thermal ALD of TiSi2 on Si/Ti-terminated C54-TiSi2(131) (axes a < b < c) from Ti(N(CH3)2)2Cl2, then SiH4, then H2, doses: 10 Pa for 2 s then 100 Pa for 10 s then 100 Pa for 10 s, with 5 s purges
functional: a mean-field microkinetic model on optB88-vdW//rev-vdW-DF2 (worse than guessing on published processes)
remark: this model missed its lab check; growth from the precursor alone may be false; the model has no sink for the precursor's carbon, so any that stays limits growth; some by-products' volatility is assumed; saturation is unsure, as dense layers rebuild the surface; no growth of TiSi2, with solid SiC favoured; that may be false, as this functional puts deposition too far uphill
net Si growth per cycle at 100 °C: 0.00 atoms/nm²
net Ti growth per cycle at 100 °C: 0.00 atoms/nm²

Ti5Si3 thermal ALD with alternating TiF4 and SiH3Cl pulses, TiF4 first, on Ti5Si3(0001) with mixed Si–Ti termination, doses: 10 Pa for 2 s then 100 Pa for 10 s, with 5 s purges
functional: a mean-field microkinetic model on r²SCAN+rVV10//rev-vdW-DF2 (worse than guessing on published processes)
remark: this model missed its lab check; some by-products' volatility is assumed; no growth of Ti5Si3; that may be false, as this functional puts deposition too far uphill
net Si growth per cycle at 200 °C: 0.00 atoms/nm²
net Ti growth per cycle at 200 °C: 0.00 atoms/nm²